Computed values

## Zr4C3N (#166), neutral C vacancy (VC) (site 2 of 2), 32-atom cell
DFT-LDA results
density of electronic states g(E) within roughly 0.4 eV on either side of the Fermi level: 0.239 states/eV per atom

## Ti2TaNbRu4 (#166)
r2SCAN+rVV10 results
density of electronic states g(E) within roughly 0.4 eV on either side of the Fermi level: 1.064 states/eV per atom

## Hf4ZrN5 (#87), Cl at the N position (ClN) (next to 5 Hf and 1 Zr), 20% Cl
rev-vdW-DF2 results
density of electronic states g(E) within roughly 0.4 eV on either side of the Fermi level: 0.324 states/eV per atom

## TaTiCN (#123), Hf at the Ti position (HfTi), 1 in 8
DFT (PBEsol) results
density of electronic states g(E) within roughly 0.4 eV on either side of the Fermi level: 0.346 states/eV per atom